Calculated properties

Crystal, Space group, Functional, Calculated Eg (direct) [eV]
cubic sodium selenoantimonate, I4̄3m, HSE06@PBE, 1.992